DFT results

transition-state theory on RPBE//r2SCAN+rVV10 run on Si(111) with one Cl on each top Si atom, etch step Cl(g) → Cl (on the site's own Si), with the surface's Si-Si and Si-Si (the named bond) parted (the first reaction of Cl• near the Si-Si back bond of (*Si)2SiCl2; once the site has reacted with 1 Cl2), 1.15 nm² supercell (remark: r2SCAN+rVV10 missed its lab check on barriers; an adsorbed atom starts beneath the surface; another bond may react more easily; includes the strain of a crowded layer; semilocal DFT tends to lower or remove radicals' barriers; without the halogen atom's spin-orbit coupling) finished: log10(rate/s⁻¹) per free site, from the gas at 1 Torr and 25 °C = -1.7, log10(rate/s⁻¹) per free site, from the gas at 1 Torr and 250 °C = 0.8, log10(rate/s⁻¹) per free site, from the gas at 1 Torr and 600 °C = 2.2
HSE06 run on ZnGaInO4 in No. 10, V(Ga)-Sn(In) associate, cations ordered, energetically most favourable configuration at each charge (remark: not checked against measurements) finished: lowest of the three principal elastic dipole components, charge -2, Fermi level pinned to the VBM (positive = lattice dilation) = -0.6 eV, P2 (principal elastic dipole components ordered P1 ≤ P2 ≤ P3, positive = expansive), q = -2, EF = E_VBM = 5.0 eV, largest principal value of the elastic dipole tensor in charge state -2 with the Fermi level at the VBM (positive for lattice expansion) = 10.1 eV
PBEsol run on P42/nmc tetragonal Hf0.5Zr0.5O2 containing 6.25% cerium on the metal sites, coherent with the (001) plane of the polar phase at -2% biaxial strain, in its own most stable orientation, one SQS supercell (Hf15Zr15Ce2O64) (remark: not checked against measurements) finished: theoretical bandgap energy (counting any defect levels) = 2.5 eV
ωB97M-V//ωB97X-D3(BJ) run on gas-phase dissociation Cu(hfac)(vtms)⁻ → Cu(hfac)⁻ + SiMe3(vinyl), hfac: hexafluoroacetylacetonato, vtms: vinyltrimethylsilane (remark: not checked against measurements) finished: energy change on dissociation at 0 K = 1.61 eV
DD-PBE0 on HSE06 geometries run on alpha-quartz SiO2 in No. 154, P(Si)-F(O) associate, charge +1, spin 1/2, about C1 symmetry, nucleus: Si with 4 O at 1.59 to 1.68 Å, 2.97 Å from the atom with the most spin, mean of 2 alike (remark: this charge is never the stable one) finished: spin density integrated over the atom's Voronoi cell = 0.001 electrons
HSE06 run on baddeleyite-type HfO2, Co(i), +2 charge state, S = 1/2, near-Ci symmetry finished: total cobalt spin population = 1.01 electrons, total hafnium spin population = 0.00 electrons, total oxygen spin population = 0.00 electrons
rev-vdW-DF2//r2SCAN+rVV10 run on pristine Ru(0001), reaction Hf(NMe2)4 → C8H23HfN4* + H* (by C-H scission; Hf(NMe2)4 = tetrakis(dimethylamido)hafnium) at a full inhibitor layer of chlorotrimethylsilane (bound by SiMe3Cl → SiC3H8Cl* + ½ H2; 1.9 per nm²), less one molecule per cell,, surface cell area 1.57 nm² (remark: not checked against measurements; the inhibitors move aside, over an unknown barrier; the reference layer relaxed to a lower form) finished: apparent activation energy relative to the separated reactants = -1.35 eV, activation energy Ea referenced to the adsorbed state = 0.35 eV, ΔE‡ shift of the TS level by the inhibitor (inhibited − uninhibited, best site on each) = 1.48 eV, reaction energy with the products still adsorbed, referenced to the separated reactants = -2.08 eV
optB88-vdW//r2SCAN+rVV10 run on β-Si3N4(0001) with surface group densities of 6.0 nm⁻² (OH) and 6.0 nm⁻² (NH), reaction O-[C4H12NSi]* + HfCl4 → O-HfCl3* + [C4H12NSi]Cl at a full inhibitor layer of bis(dimethylamino)dimethylsilane (bound by SiMe2(NMe2)2 + H* → SiC4H12N* + C2H7N; 2.0 per nm²), less one molecule per cell,, surface cell area 1.50 nm² (remark: not checked against measurements; the slab has a lower form) finished: apparent activation energy relative to the separated reactants = 1.90 eV, activation energy Ea referenced to the adsorbed state = 3.65 eV, reaction energy with the products still adsorbed, referenced to the separated reactants = -0.42 eV, E(separated products) − E(separated reactants) = 0.55 eV
ωB97M-V/SMD//B3LYP-D4 run on intermediate 2 of the In(OH)2(H2O)-PH2 + HF2⁻ reaction in water (In–P scission, cluster model of InP), 3 further explicit waters, etchant at 1 mol/L, a path on which the metal first binds the new group; at this point: with the bond whole and a new group other than water on the metal finished: Wiberg bond index of the In–P bond to the leaving group = 0.42, central In atomic charge (IAO) = 1.48 e, leaving-phosphorus IAO charge = 0.19 e, In-F Wiberg bond order (new bond) = 0.41
HSE06 on r2SCAN geometries run on InAs in No. 216, zinc on an indium site at an antiphase domain boundary lying on (110), translated along the interface relative to the ideal geometry, total charge -1 (remark: not checked against measurements) finished: segregation energy at the site closest to the fault plane (negative = bound) = 0.134 eV, segregation energy at the lowest-energy site near the fault (negative = bound) = -0.021 eV
CCSD(T)//ωB97X-D3(BJ) run on the gas-phase dissociative electron attachment e⁻ + IrCl3(OH) → IrCl3⁻ + OH (remark: not checked against measurements; a ground state's spin is unsure) finished: 0 K thermochemical limit for the reaction = -0.97 eV
r2SCAN+rVV10 run on otherwise hydrogen-terminated 4H-SiC(000-1) surface with steps one bilayer high, reaction SiH2Cl2(g) → SiHCl2* + H* (dissociative adsorption; SiHCl2 goes to the Si atom and H to the C atom) at an atom of a step's edge and the lower terrace's nearest (bare Si and bare C), 2.62 nm² supercell (remark: not checked against measurements) finished: binding energy before reaction (negative if bound) = -0.41 eV, E(product) − E(separated reactants) = -3.53 eV